Calculated properties

At the PBEsol on HSE06 geometries level, Ca on Ga's site next to a vacancy of N in wurtzite GaN (space group P63mc) (charge +1, spin 1/2, about Cs symmetry, nucleus: Ga with 4 N at 1.93 to 2.03 Å, 6.27 Å from the atom with the most spin) (remark: rough, as it's sensitive to the k-mesh; the isotropic part lacks core polarization) shows an isotropic hf interaction constant a of ⁶⁹Ga of 18.8 MHz and an axial hyperfine coupling constant b of ⁶⁹Ga (with A∥ = a + 2b) of 1.04 MHz.